DFT results

crystal, system, theory, remark, ¹⁷O NMR quadrupolar coupling parameter C_Q [MHz], ηQ
a-InGaZnO4 (cooling rate 3 K/ps), "O atom (bonded to 2 In, 1 Ga and 1 Zn; 3.14 Å from the defect) at an O vacancy (charge +2; the missing O was bonded to 3 In; nearest metals In at 1.9 Å, In at 2.3 Å, In at 2.3 Å, Ga at 3.0 Å and Ga at 3.5 Å)", DFT (r2SCAN), such values missed their lab check; a learned potential made the glass, 2.07, 0.11